Simulation summary

formula, symmetry, case, theory, E_vac − E_F [eV]
TiV₂C₂, -, "slab cut parallel to the (11-20) plane, thickness t ≈ 7 Å (ordered-cell indices)", LDA, 3.9
NbIr8, I4/mmm, "(110) surface, 11.6 Å film", PBEsol, 5.4
WTaAs3, C2/m, "(100) surface, 22.1 Å film", HSE12s, 5.0
CoTeI, -, "Te_I⁰ in a sheet, supercell of 36 atoms", r²SCAN, 5.4